pyrochlore La2Ti2O7 (Fd-3m), +2% equibiaxial strain in (110) by HSEsol -> calculated band gap 4.23 eV [experiment: unstrained La2Ti2O7 (monoclinic perovskite, P21): band gap 3.8 eV]
2H-CuGaO2 by DFT (PBEsol) (remark: doubtful) -> reciprocal of the direction-averaged inverse hole effective mass 3.113 mₑ